Crystal; Symmetry; System; Method; Remark; Theoretical VBM–CBM gap [eV]; experiment
zincochromite (zinc chromite); -; -; DFT (r2SCAN); -; 2.64; -
Rb5NaAl3O12B3; P1; -; DFT (r2SCAN); -; 3.80; -
MgRbSb; Cmcm; -; hybrid DFT (HSE06); -; 1.57; -
MoSc22LuSe24S24; P1; -; hybrid DFT (HSE06); -; 1.79; -
Mn2SiO5; Pnnm; -; DFT (r2SCAN); -; 1.05; -
Pd4Ba4H; Pmm2; NSP calculation; DFT (r2SCAN); -; 0.00; -
La29As24Te4Se3; I4/mmm; -; r2SCAN+rVV10; -; 0.00; -
Mo4V2Ti10N15; I4/mmm; -; DFT (r2SCAN); -; 0.00; -
chalcopyrite zinc germanium arsenide; I-42d; -; hybrid DFT (HSE06); -; 1.12; band gap 1.15 eV (chalcopyrite, at Γ)
Ba5K2F12; R-3m; -; hybrid DFT (HSE06); -; 7.37; -
OsK2F6; P-3m1; -; DFT (r2SCAN); -; 0.74; -
CrCaSr2O6; P2_1/c; -; r2SCAN+U; -; 0.89; -
Cd2Li2S3; R-3m; -; an optimally tuned hybrid with spin-orbit coupling; -; 3.16; -
bismuth telluride; Fddd; -; hybrid DFT (HSE06); -; 0.52; Bi2Te3 (R-3m): band gap 0.15 eV (0 K)
Zr2Ta2C3N; R-3m; -; DFT (r2SCAN); -; 0.00; -
Ni5Si; Cmmm; -; DFT (r2SCAN); -; 0.00; -
Zn3As2Se6; I-43m; -; r2SCAN+rVV10; -; 2.18; -
Cr2Mn4Sr3Ba3O18; P321; -; hybrid DFT (HSE06); -; 0.57; -
SrNaSbSe3; P1; -; G0W0 with spin-orbit coupling; -; 2.61; -
Ru14B9; P6_3/mmc; -; DFT (r2SCAN); -; 0.00; -
NaOH·H2O; P2_1/c; -; hybrid DFT (HSE06); -; 6.25; -
PmTl3Cl6; P2_1/c; -; hybrid DFT (HSE06); 4f levels left out; 4.71; -
ScAuZnBa2O3; P4/nmm; -; DFT (r2SCAN); -; 0.00; -
BiY3O7; Pnma; -; hybrid DFT (HSE06); -; 3.17; -